First-principles data

1. CuF<sub>6</sub>Np in I4/m: hybrid DFT (HSE06) calculated energy gap 3.69 eV